crystal, system, theory, remark, result
self-trapped holes (a peroxide at charge +2) in amorphous InGaZnO4 of low density (4.75 g/cm³), "on atoms within a few Å of an O site at the top of the valence band, originally bonded to Zn at 1.91 Å, Zn at 1.98 Å, In at 2.06 Å", HISS, "a learned potential made the glass; not checked against measurements, and a related check on crystals missed; a single hole may be bound too weakly; one site in one model", effective correlation energy U 0.28 eV
interstitial carbon near the 4H-SiC(1-100)/SiO2 interface, "within the a-SiO2 film, 5.7 Å away from interface no. 1, (1 O, 1 Si)-coordinated at net charge +2, (1 O, 2 Si)-coordinated at net charge -2", r2SCAN, one site in one model; includes a wider rearrangement of the stack; the same calculation in HSE06 missed its lab check, effective correlation energy U (charge +1) 0.20 eV; effective correlation energy U (charge 0) 2.84 eV
substitutional N on the O site in amorphous Ga-Zn-O (Ga:Zn = 5:1), "at an O site with original Ga–O bond lengths of 1.79, 1.88 and 1.91 Å", HISS, "a learned potential made the glass; not checked against measurements, and a related check on crystals missed; a single hole may be bound too weakly; one site in one model", effective correlation energy U 0.47 eV
interstitial O in amorphous In-Ga oxide (In:Ga = 2:1), "at a site where it rests at charge 0 as a peroxide ion, with O bonded to In at 2.18 Å, In at 2.23 Å, In at 2.26 Å, and O bonded to In at 2.17 Å, In at 2.43 Å, In at 2.56 Å", HISS, "a learned potential made the glass; not checked against measurements, and a related check on crystals missed; a single hole may be bound too weakly; one site in one model", effective correlation energy U -1.12 eV
V_O near the interfaces of a Hf0.5Zr0.5O2/SiO2 bilayer on Si(001), "2.3 Å into the amorphous SiO2 from interface 3, the second interface of SiO2 with Hf0.5Zr0.5O2, at a site bonded to 2 Si", TASK, one site in one model; includes a wider rearrangement of the stack; not converged with the cell's size; the same calculation in HSE06 missed its lab check, effective correlation energy U (charge +1) -1.63 eV
Ga vacancy near the interface of Al2O3 on GaN(0001), "GaN side of interface 1, the Ga-face (0001) of GaN facing Al2O3, 6.1 Å in, 4 N neighbours", TASK, one site in one model; a broken-symmetry spin state; the same calculation in HSE06 missed its lab check, effective correlation energy U (charge 0) 0.90 eV
near-interface H interstitial in SiO2/Si(111), "2.5 Å into Si, measured from interface 2, 2 Si bonds (q = +1), 1 Si bonds (q = -1)", HSE06, one site in one model; this method missed its lab check, effective correlation energy U (charge 0) -0.32 eV